DFT results

| compound | symmetry | system | method | result |
|---|---|---|---|---|
| Ta2Nb2W7Mo | P3m1 | - | HSE | electronic DOS in a window of about ±0.4 eV centered on the Fermi energy 0.389 states/eV per atom |
| (110) H1 N1 Zr1 surface | F-43m, no. 216 | d_slab = 7.0 Å | GGA-PBEsol | surface energy per unit area 1.40 J m-2 |
| As1 Te2 Tl1 | R3m, no. 160 | neutral copper interstitial defect, 28-atom supercell, referenced to the pure elements | SevenNet-l3i5 (machine-learned potential) | E_form 0.04 eV |
| WTi3Mo2C6 | C2/m | (100) surface, 9.2 Å film | HSE | electronic DOS in a window of about ±0.2 eV centered on the Fermi energy 0.300 states/eV per atom |